DFT results

| crystal | symmetry | method | bulk modulus [GPa] |
|---|---|---|---|
| rhombohedral Cd6MgSeTe6 | R3m | PET-OMat-S+D3(BJ) (machine-learned potential) | 40 |
| Ba2Al3Ge | P-6m2 | DFT (PBEsol) | 42 |